r²SCAN gives SrIn3Ga [I4mm, no. 107] a volume-normalised absorption cross-section of a small spherical particle in water over 400–700 nm of 10 μm²/μm³ and a volume-normalised absorption cross-section of a small spherical particle in water over 700–1350 nm of 4.5 μm²/μm³.